Simulation summary

barium phosphide (Ba3P2) in I-42d, (001) slab, terminated by 2 Ba, with 2 P beneath | r2SCAN+rVV10 | theoretical Eg(surface) 0.35 eV
MgCu4In (110) surface in F-43m, MgCu2In-terminated, with 2 Cu beneath and, on the other side, terminated by 2 Cu, with MgCu2In beneath | r2SCAN meta-GGA | mean E_surf 1.39 J/m² | mean direction-averaged surface stress (tensile positive) 0.7 N/m
tetragonal zinc diphosphide, O substitutional on P, site 8b at 0.01 0.02 0.37, in the growth that favours it most | r2SCAN with HSE06 band edges | ΔHf (EF = E_VBM + Eg/2) 2.44 eV
LiTa3O8 in C2/c, Ce substitutional on Li, in the growth that favours it most | r2SCAN with HSE06 band edges (remark: further charges may be stable) | ΔHf (EF = E_VBM + Eg/2) -2.74 eV
BaCuScS3 in Cmcm, Cu hopping between interstitial positions, ion charge: 1, path: the easiest | r2SCAN on a learned potential's paths | migration barrier 0.41 eV
BaLaAuSeS2 in Cmcm, K substitutional on Ba | HSE06 hybrid DFT (remark: further charges may be stable) | (0/-) level relative to the valence band maximum 0.04 eV | (0/-) level's depth below the conduction band minimum 2.39 eV
wurtzite GaN in P63mc, C on N's site next to a vacancy of N | HSE06 hybrid DFT | E_bind (C(N)^{×} + V(N)^{••} → (C(N)–V(N))^{••}, > 0 is attractive) 1.26 eV | E_bind (C(N)′ + V(N)^{•} → (C(N)–V(N))^{×}, > 0 is attractive) 0.64 eV
murashkoite (iron monophosphide), (011) slab, P-terminated, with Fe beneath | r2SCAN meta-GGA | isotropic part of the surface stress tensor (positive for tension) 0.7 N/m
Rb2KNiF6 (101) surface in I4/mmm, terminated by half a layer of K, with Rb beneath | r2SCAN+U | surface formation energy 0.37 J/m²
Pr2Be2GeO7 (201) surface in P-421m, terminated by half a layer of O, with half a layer of O and O beneath | r2SCAN meta-GGA | surface formation energy 1.24 J/m²
MnAl0.5Ga0.5 in P4/mmm, random alloy | r2SCAN meta-GGA | E_mix -1.7 meV atom⁻¹ | mixing enthalpy interaction parameter -0.014 eV per shared site | net spin magnetization 0.00 μB/atom | density ρ 6.13 g/cm^3 | deviation from Vegard's law, (V − V_Vegard)/V_Vegard 0.0 %
Y4GeTe4 in C2/m, interstitial H, in the growth that favours it most | r2SCAN+rVV10 with HSE06 band edges | energy of formation for net charge +1 with the electron chemical potential at the VBM 0.82 eV | energy of formation for net charge 0 with the electron chemical potential at the VBM 0.99 eV | energy of formation for net charge -1 with the electron chemical potential at the VBM 1.27 eV
SrRhTeO6 (0001) surface in P312, terminated by half a layer of Sr, with 3 O beneath | r2SCAN meta-GGA | outward relaxation of surface Sr atoms relative to the slab center -0.48 Å
La2YRhAl3Si2 (031) surface in Amm2, Al-terminated, with Al and Si beneath and, on the other side, Al-terminated, with LaY beneath | r2SCAN meta-GGA | mean E_surf 1.14 J/m² | mean direction-averaged surface stress (tensile positive) 0.5 N/m
Ca3SiO in Imma, Si vacancy, in the growth that favours it most | r2SCAN with HSE06 band edges (remark: further charges may be stable) | energy of formation for net charge +3 with the electron chemical potential at the VBM 1.21 eV | energy of formation for net charge +2 with the electron chemical potential at the VBM 0.61 eV | energy of formation for net charge +1 with the electron chemical potential at the VBM 1.19 eV | energy of formation for net charge 0 with the electron chemical potential at the VBM 1.77 eV
Ba3As2P4O16 in C2/c, interstitial H, in the growth that favours it most | r2SCAN with HSE06 band edges (remark: further charges may be stable) | energy of formation for net charge +1 with the electron chemical potential at the VBM -1.96 eV | energy of formation for net charge 0 with the electron chemical potential at the VBM 2.30 eV | energy of formation for net charge -1 with the electron chemical potential at the VBM 4.95 eV